Computed values

CH3CH(CH2)NC_ads on nickel (111) by r²SCAN+rVV10//rev-vdW-DF2 (remark: the same calculation in rev-vdW-DF2 missed its lab check) → ΔE_f (vs. CH4(g), NH3(g), H2(g)) 4.67 eV